Calculated properties

At the TASK level, interstitial H near the a-La2O3/a-SiO2 interface (on the a-SiO2 side, 3.5 Å from interface 2, bonds: 1 O at charge +1, 1 Si at charge -1) (remark: one site in one model; includes a wider rearrangement of the stack; its depth differs with its charge; the same calculation in HSE06 missed its lab check) shows a (+1/-1) charge transition level above the a-La2O3 VBM of 2.72 eV. According to r2SCAN meta-GGA, interstitial H near the interface of amorphous La2O3 on amorphous HfO2 (2.6 Å into the amorphous HfO2 from interface 1, bonded to 1 O at charge +1, bonded to 1 Hf + 2 La at charge -1) (remark: one site in one model; a metastable level in HSE06; the H stays a proton, with its electrons on the stack's own atoms; not converged with the cell's size; a charge may be bound only by the small cell; the same calculation in HSE06 missed its lab check) has a (+1/0) charge transition level above the a-La2O3 VBM of 3.53 eV.